PBEsol run on Ru11Rh (space group Amm2, orthorhombic), neutral missing Ru atom (site 8 of 8), 36-atom cell, Ru-rich finished: formation energy = 3.22 eV
PBE run on ordered Mg0.75Zn0.25O (space group Cmmm, orthorhombic) finished: computed E_gap = 3.47 eV
PET-OMAD-S (machine-learned potential) run on SnSi2CGe2 (space group P3m1, trigonal), P replacing C, 1 in 4 finished: substitution energy = -1.26 eV
LDA run on CoCu (space group P-6m2, hexagonal) finished: DOS within ~0.4 eV of EF = 1.108 states/eV per atom, spin polarisation near the Fermi level = -58.29 %, largest atomic spin magnetic moment = 1.362 μB
r2SCAN+D3(BJ)-ATM run on vacancy-ordered double perovskite Cs2PtBr6 (space group Fm-3m) finished: formation enthalpy = -1.42 eV per atom
PBEsol run on In4AlGa3N8 (space group Pm, monoclinic) (remark: doubtful: it includes the strain energy of another functional's geometry) finished: formation enthalpy = -0.33 eV per atom
r²SCAN run on GaSe, sheet, under +2% of biaxial strain in its plane finished: ionisation energy = 6.02 eV
BLYP run on Hf3CN2 (space group P-3m1, trigonal), B replacing C, 1 in 4 (remark: doubtful: it includes the strain energy of another functional's geometry) finished: substitution energy = 0.89 eV
SevenNet-l3i5 (machine-learned potential) run on NdO (space group Fm-3m), (001) surface, 5.0 Å film finished: γ_surf = 0.63 J/m²
PBEsol run on MnCo (space group Pm-3m, cubic), Pt replacing Co, 1 in 16 finished: DOS within ~0.4 eV of EF = 0.845 states/eV per atom, spin polarisation near the Fermi level = 72.62 %, net spin magnetisation per cell = 64.96 μB, largest atomic spin magnetic moment = 2.835 μB
PBEsol+D3(BJ) run on Au (space group Fm-3m), (110) surface, 10.1 Å film (remark: doubtful: it includes the strain energy of another functional's geometry) finished: γ_surf = 2.47 J/m²; vs measured: Au (Fm-3m): mean surface energy = 1.41 J/m² (near melting point)
PBEsol+D3 run on tetragonal gamma-LiAlO2, (0 0 1) face, 7.9 Å film (remark: doubtful: it includes the strain energy of another functional's geometry) finished: γ_surf = 1.90 J/m²
PBE0@PBE run on HfNbNO3 (space group P21) finished: computed E_gap = 4.81 eV
PET-MAD-S 1.6+D3(BJ) (machine-learned potential) run on YInSc5N7 (space group Cm, monoclinic) finished: incompressibility = 186 GPa
r²SCAN run on Ti4Ni4Ge2PtSi (space group Pm, monoclinic) (remark: doubtful: it includes the strain energy of another functional's geometry) finished: formation enthalpy = -0.68 eV per atom
PET-MAD-S 1.6 (machine-learned potential) run on TaGe2 (space group P3_212, trigonal), neutral missing Ta atom, 27-atom cell, Ta-rich finished: formation energy = 2.23 eV
PBEsol+D3 run on Ga2AlP2As (space group P3m1) finished: computed width of the largest electronic gap close to EF = 1.224 eV, computed occupied-unoccupied gap = 1.224 eV
PET-OMat-S+D3(BJ) (machine-learned potential) run on ordered W0.5Mo0.5S2 (space group Pmma, orthorhombic), neutral missing W atom, 24-atom cell, from the pure elements finished: formation energy = 6.45 eV
PBEsol run on NbSiC2 (space group P6_3mc, hexagonal), (10-10) face, 11.1 Å film finished: average nearest-neighbor distance ⟨dNN⟩ = 1.909 Å, distance between the top and bottom atomic planes of the slab = 10.55 Å, closest atom–atom distance = 1.782 Å
r²SCAN run on TiCu2 (space group Cmcm, orthorhombic) finished: volume = 13.1 A^3/atom
PBEsol+D3 run on Al4TeSe2S (space group P3m1, trigonal), Br replacing Se (site 2 of 2), 1 in 8 (remark: doubtful: the moment doesn't fit the electron count, so bands are partly filled on this k-mesh) finished: net spin magnetisation per cell = 0.778 μB, largest atomic spin magnetic moment = 0.136 μB
PBE run on ordered W0.75Mo0.25 (space group Cmmm, orthorhombic), (0 1 0) face, 8.9 Å film (remark: doubtful: it includes the strain energy of another functional's geometry) finished: γ_surf = 3.19 J/m²
rev-vdW-DF2 run on GeSb2Te4 (space group R3m, rhombohedral), atomically thin sheet, 2 layers finished: energy of cleavage = 0.47 J/m²
SevenNet-l3i5 (machine-learned potential) run on CaHF (space group F-43m, cubic), (1 1 0) face, 11.6 Å film finished: γ_surf = 0.48 J/m²